gaseous TeMe(SH)⁺ (doublet, cation of: methyl(sulfanyl)tellurium) was studied in ωB97X-D3(BJ), where its Te–C interatomic distance equals 2.107 Å, its Te–S interatomic distance equals 2.304 Å and its ∠C–Te–S equals 94 degrees.
Within ωB97X-D3(BJ), gaseous Te(vinyl)2⁻ (doublet, anion of: divinyltellurium) (remark: the ion is at best metastable) is found to have a r(Te-C) (center to ligand) of 2.263 Å and a C-Te-C bond angle of 138 degrees.
gaseous TeMe(NCO)⁺ (doublet, cation of: (isocyanato)(methyl)tellurium) was studied in ωB97X-D3(BJ), where its r(Te-C) (center to ligand) equals 2.090 Å, its Te–N interatomic distance equals 1.932 Å and its ∠C–Te–N equals 94 degrees.
Within ωB97X-D3(BJ), gaseous Te(tBu)⁻ (singlet, anion of: (tert-butyl)tellurium) is found to have a r(Te-C) (center to ligand) of 2.182 Å.